Computed values

| Compound | Space group | Case | Functional | Result |
|---|---|---|---|---|
| bismuth monoselenide | Fm-3m | - | r²SCAN+SOC | density of states within about 0.2 eV of the Fermi level 0.510 states/eV per atom |
| Pt<sub>2</sub>AuZn<sub>3</sub> | P4/mmm | - | OFR2 | density of states within about 0.2 eV of the Fermi level 0.260 states/eV per atom |
| MgZrIrCo | F-43m | (110) plane strained biaxially by -1.5% | DFT-LDA | density of states within about 0.2 eV of the Fermi level 0.358 states/eV per atom; mean Fermi velocity 3.333 10⁵ m/s |
| In2B3As2Sb3 | Imm2 | - | DFT (PBEsol) | density of states within about 0.2 eV of the Fermi level 0.204 states/eV per atom |
| HfMoP | P-62m | - | DFT (r2SCAN) | density of states within about 0.2 eV of the Fermi level 0.353 states/eV per atom |
| YPt<sub>2</sub>NiB | P4/mmm | - | r²SCAN+SOC | density of states within about 0.2 eV of the Fermi level 0.556 states/eV per atom |
| MnRu<sub>2</sub>As | Fm-3m | - | OFR2 | density of states within about 0.2 eV of the Fermi level 0.619 states/eV per atom; mean Fermi velocity 3.184 10⁵ m/s; spin polarisation near the Fermi level 91.00 %; largest spin moment on one atom 3.373 μB |
| copper chromium diselenide | R3m | 15 GPa | v2-sregTM | density of states within about 0.2 eV of the Fermi level 0.101 states/eV per atom; spin polarisation near the Fermi level -3.32 %; largest spin moment on one atom 2.848 μB |
| PdZn<sub>2</sub> | Fm-3m | - | DFT (r2SCAN) | density of states within about 0.2 eV of the Fermi level 0.296 states/eV per atom; mean Fermi velocity 11.46 10⁵ m/s |
| Y<sub>4</sub>NO<sub>3</sub> | Pm-3m | - | OFR2 | density of states within about 0.2 eV of the Fermi level 0.279 states/eV per atom |
| Zn<sub>2</sub>Sc<sub>2</sub>Zr | I4/mmm | - | DFT (PBEsol) | density of states within about 0.2 eV of the Fermi level 0.936 states/eV per atom; Drude plasma energy (mean over directions) 3.568 eV; Drude plasma energy (in the basal plane) 3.858 eV; Drude plasma energy (along c) 2.903 eV; resistivity times mean free path, ρλ (mean over directions) 14.80 10⁻¹⁶ Ω m²; resistivity times mean free path, ρλ (in the basal plane) 13.03 10⁻¹⁶ Ω m² |
| TaTiMo<sub>2</sub> | C2/m | - | optB88-vdW | density of states within about 0.2 eV of the Fermi level 1.116 states/eV per atom; mean Fermi velocity 4.568 10⁵ m/s |